formula & symmetry & case & experiment & theory & lowest optical phonon frequency at Γ (imaginary shown as negative) [cm^-1] & average high-frequency dielectric constant & zero-frequency electronic refractive index (directional average) \\
\hline
AgAlSe2 & R-3m & on the lattice of AgAlS2 & unstrained AgAlSe2 (chalcopyrite, I-42d): refractive index 2.47 & r²SCAN & -30.06 & 7.471 & 2.733 \\